PBEsol predicts that MgZn3S2Te2 in C2 (uniaxially strained by +0.8% along [100]) has a lowest zone-center optical phonon frequency (negative if imaginary) of 63.99 cm-1.